| crystal | space group | system | functional | result |
|---|---|---|---|---|
| Ti3FeRh2(1 1 0) slab | P4/mmm | 4.1 Å thick film | rMS-RPBEl | calculated band gap E_g 0.0 eV |
| Nb4Mo3Ru7 | P2/m | W substituting for Mo (8-fold site), 1 in 6 | GGA-PBEsol | DOS near E_F (about ±0.4 eV) 0.692 states/eV per atom |
| Ta15W | Pm-3m | - | HSE | DOS near E_F (about ±0.4 eV) 1.041 states/eV per atom |
| CaTiIr2Ge(1 0 0) slab | I-4m2 | 6.0 Å thick film | LDA | DOS near E_F (about ±0.2 eV) 0.582 states/eV per atom |
| Hf2ZrMo3N6 | P-62m | - | PET-OMat-S (machine-learned potential) | formation energy -1.0 eV per atom |
| CuCo2Te4 | I41/amd | Br substituting for Te, 1 in 16 | r²SCAN | DOS near E_F (about ±0.4 eV) 0.338 states/eV per atom |
| Ba2ScO4 | I4/mmm | (100) surface, 6.2 Å film | HSE | DOS near E_F (about ±0.2 eV) 0.740 states/eV per atom |
| ordered HfAs0.5P0.5(11-20) slab | R3m | 5.5 Å thick film | r2SCAN+SOC | WF 4.2 eV |